Formula	Symmetry	Method	Remark	LiSr4Ta3O12–LiSr4Nb3O12 mixing energy (Im-3m endmembers as reference) [meV/atom]
Li1 Nb1 O12 Sr4 Ta2	I4/mmm, #139	SCAN	doubtful: it includes the strain energy of another functional's geometry	-0.493